{"formula": "Th4Ge3S", "sg": "R-3m, #166", "xc": "r²SCAN, from the optical spectrum", "free-carrier plasma frequency ωp [eV]": 2.93}
{"formula": "scandium gallium oxide (Sc3GaO6)", "sg": "Ia-3, #206", "xc": "r2SCAN", "magnetization M [μ_B/atom]": 0.00}
{"formula": "Y2Ga3", "sg": "I4/mmm", "xc": "G0W0 from r²SCAN", "excited-electron lifetime at 2 eV from one-shot GW [fs]": 4.6, "mean free path for inelastic scattering of 2 eV electrons at the G0W0 level [nm]": 2.4, "mean free path for inelastic scattering of 5 eV electrons at the G0W0 level [nm]": 0.7, "G0W0 hole lifetime at 2 eV [fs]": 5.0, "inelastic scattering length of holes at 2 eV in the G0W0 approximation [nm]": 2.6}
{"formula": "Y-Ag-Zn compound Y2AgZn16", "sg": "R3m, #160", "case": "(10-11) face", "xc": "r2SCAN", "specific surface energy [J/m^2]": 1.26}
{"formula": "Al2ZnGeN4", "sg": "I-42m, #121", "xc": "r2SCAN", "aa component of the lattice thermal conductivity tensor at 300 K (BTE with r2SCAN force constants) [W/m·K]": 81.78, "lattice contribution to the thermal conductivity along b at 300 K (Boltzmann transport, r2SCAN meta-GGA) [W/m·K]": 81.78, "c-axis lattice thermal conductivity at 300 K from the Boltzmann transport equation with r2SCAN [W/m·K]": 73.56, "MFP below which phonons contribute 50% of κ_lat at 300 K (r²SCAN, BTE) [nm]": 333.9, "average LTC at 300 K excluding isotope scattering, from r2SCAN Boltzmann transport calculations [W/m·K]": 86.57, "proportion of heat-carrying phonon scattering due to four-phonon interactions in an r2SCAN BTE calculation at 300 K [%]": 2.7}
{"formula": "potassium zinc tin telluride (K2ZnSnTe4)", "sg": "I-42m, #121", "xc": "r2SCAN", "calculated direct gap Eg^dir [eV]": 1.20}
{"formula": "lanthanum scandium oxide (La3Sc5O12)", "sg": "Ia-3d, #230", "case": "(110) face", "xc": "r2SCAN", "specific surface energy [J/m^2]": 1.66}
{"formula": "AlScCO", "sg": "R-3m, #166", "case": "temperature: 600, bands: hse06, carriers: electrons, doping: 19", "xc": "phonons at Γ and the response to a field (r²SCAN)", "static relative permittivity supplied to AMSET": 21.8, "effective POP energy [meV]": 75}